- Sn3Ge4Te7 in C2/m: r2SCAN minimum first-shell coordination distance d_min of Ge 2.967 angstrom, maximum distance from Ge to its first-shell neighbors 3.093 angstrom
- SiGe5P8 in Pm: r2SCAN minimum first-shell coordination distance d_min of Ge 2.291 angstrom, maximum distance from Ge to its first-shell neighbors 2.366 angstrom
- thortveitite-type indium germanate in C2/m: PBE minimum first-shell coordination distance d_min of Ge 1.744 angstrom, maximum distance from Ge to its first-shell neighbors 1.780 angstrom
- Si2GeO6 in C2: PBE minimum first-shell coordination distance d_min of Ge 1.745 angstrom, maximum distance from Ge to its first-shell neighbors 1.747 angstrom
- Ge5Si11 in Pm: r2SCAN minimum first-shell coordination distance d_min of Ge 2.375 angstrom, maximum distance from Ge to its first-shell neighbors 2.425 angstrom
- Ti4GeSi7 in C2: PBE minimum first-shell coordination distance d_min of Ge 2.587 angstrom, maximum distance from Ge to its first-shell neighbors 2.815 angstrom
- PtNi3SiGe3 in Pm: PBEsol minimum first-shell coordination distance d_min of Ge 2.304 angstrom, maximum distance from Ge to its first-shell neighbors 2.805 angstrom
- Pt5Ni3Ge2Si6 in Pm: PBE minimum first-shell coordination distance d_min of Ge 2.441 angstrom, maximum distance from Ge to its first-shell neighbors 2.879 angstrom
- Ge3Si3N8 in Pm: PBEsol minimum first-shell coordination distance d_min of Ge 1.819 angstrom, maximum distance from Ge to its first-shell neighbors 1.878 angstrom
- PtNiGeSi in P21/m: PBE minimum first-shell coordination distance d_min of Ge 2.383 angstrom, maximum distance from Ge to its first-shell neighbors 2.642 angstrom
- Sn2Ge2S4TeSe3, nanosheet, biaxial in-plane strain ε = -1.6%: PBEsol (remark: doubtful: the k-mesh, or the interpolation on it, may be too coarse) minimum first-shell coordination distance d_min of Ge 2.455 angstrom
- Pt3PdGe2Si2 in Pm: r2SCAN minimum first-shell coordination distance d_min of Ge 2.482 angstrom, maximum distance from Ge to its first-shell neighbors 2.957 angstrom
- VTi3Si2Ge2 in Pm: r2SCAN minimum first-shell coordination distance d_min of Ge 2.526 angstrom, maximum distance from Ge to its first-shell neighbors 2.944 angstrom
- GeSi3 in Pm: PBE minimum first-shell coordination distance d_min of Ge 2.411 angstrom, maximum distance from Ge to its first-shell neighbors 2.461 angstrom
- Pd3Pt2NiGe3 in Pm: r2SCAN minimum first-shell coordination distance d_min of Ge 2.370 angstrom, maximum distance from Ge to its first-shell neighbors 2.874 angstrom
- RuNiGeSi in P21/m: PBE minimum first-shell coordination distance d_min of Ge 2.438 angstrom, maximum distance from Ge to its first-shell neighbors 3.096 angstrom
- VW3Ge2Si6 in Cm: PBEsol minimum first-shell coordination distance d_min of Ge 2.589 angstrom, maximum distance from Ge to its first-shell neighbors 2.696 angstrom
- GeSiN2O in Cm, -2.4% biaxial strain in the (100) plane: PBE (remark: doubtful) minimum first-shell coordination distance d_min of Ge 1.784 angstrom
- Ge5Si3 in Cm: PBE minimum first-shell coordination distance d_min of Ge 2.412 angstrom, maximum distance from Ge to its first-shell neighbors 2.508 angstrom
- VW2Ge3Si3 in Cm: PBEsol minimum first-shell coordination distance d_min of Ge 2.627 angstrom, maximum distance from Ge to its first-shell neighbors 2.723 angstrom
- Ge2SiN4 in P21/m: PBE minimum first-shell coordination distance d_min of Ge 1.848 angstrom, maximum distance from Ge to its first-shell neighbors 1.878 angstrom
- SiGe in Cm: PBE minimum first-shell coordination distance d_min of Ge 2.429 angstrom, maximum distance from Ge to its first-shell neighbors 2.488 angstrom
- SnSi7Ge8 in Cm: PBE minimum first-shell coordination distance d_min of Ge 2.393 angstrom, maximum distance from Ge to its first-shell neighbors 2.639 angstrom
- ZrPt3Si3Ge in Pm: PBEsol minimum first-shell coordination distance d_min of Ge 2.461 angstrom, maximum distance from Ge to its first-shell neighbors 2.801 angstrom